Calculated properties

When the band of the symmetric Si-Cl stretch of Cl bonded to Si (mixed with the Si-Si stretch of SiH bonded to two Cl and Si; one mode per cell) at the reacting site after the step SiH2Cl2(g) → SiHCl2* + H* (at the two atoms of one dimer (bare Si and bare Si)) on bare Si(001)-2×1 (cell area 2.4 nm²) is calculated with rev-vdW-DF2 (remark: the product may have lower forms), the harmonic vibrational frequency is 515 cm^-1. When planar-constrained hexagonal h-ZnO with 25% of the cations replaced by Mg (no applied stress, one SQS realization with cell contents Zn36Mg12O48) is calculated with DFT (LDA) (remark: not checked against measurements), the relative energy with respect to the wurtzite phase is 69.8 meV per formula unit. We ran ωB97M-V//ωB97X-D3(BJ) on cleavage of the BH2–Br bond in gas-phase BH2Br (remark: not checked against measurements) and found that its energy required to break the bond at T = 0 K is 4.54 eV. When the reaction O-[C3H9Si]* + HfCl4 → O-HfCl3* + [C3H9Si]Cl at a full inhibitor layer of (dimethylamino)trimethylsilane (bound by SiMe3(NMe2) + H* → SiC3H9* + C2H7N; 3.4 per nm²), less one molecule per cell, on amorphous InGaZnO4 with 6.9 OH per nm² (1.16 nm² cell) is calculated with rev-vdW-DF2//r2SCAN+rVV10 (remark: not checked against measurements; one patch of a glass that a learned potential made; the slab has a lower form), the transition-state energy referenced to the reactants at infinite separation is 0.70 eV, the transition-state energy relative to the adsorbed state is 1.14 eV and the reaction energy before product desorption, relative to the separated reactants is -0.76 eV.